Simulation summary

Crystal; Symmetry; System; Theory; Remark; Result
4H-carborundum; P63mc; point defect Mn_Si, lowest-energy configuration for each charge state; HSE06; "a doubtful electronic state; its two charges lie on unlike sites or axes; not checked against measurements"; "ε(0/-1) − E_VBM at ΔV/V = -1.5% (hydrostatic) 1.682 eV; ε(0/-1) − E_VBM at ΔV/V = +1.5% (hydrostatic) 1.594 eV; Fermi level above E_V at which the stable charge state changes between 0 and -1, with -2% biaxial strain in the (001) plane 1.767 eV; Fermi level above E_V at which the stable charge state changes between 0 and -1, with +2% biaxial strain in the (001) plane 1.174 eV; Fermi level above E_V at which the stable charge state changes between 0 and -1, at +1% strain under uniaxial stress along [100] 1.518 eV"
HfO2; Pca21; N on O's site next to Ti on Hf's site, in its lowest form at each charge; HSE06; not checked against measurements; "ε(+3/+1) − E_VBM at ΔV/V = -1.5% (hydrostatic) 1.945 eV; ε(+3/+1) − E_VBM at ΔV/V = +1.5% (hydrostatic) 1.996 eV; Fermi level above E_V at which the stable charge state changes between +3 and +1, with -2% biaxial strain in the (001) plane 1.873 eV; Fermi level above E_V at which the stable charge state changes between +3 and +1, with +2% biaxial strain in the (001) plane 2.048 eV; Fermi level above E_V at which the stable charge state changes between +3 and +1, at -1% strain under uniaxial stress along [100] 1.934 eV; Fermi level above E_V at which the stable charge state changes between +3 and +1, at +1% strain under uniaxial stress along [100] 2.002 eV"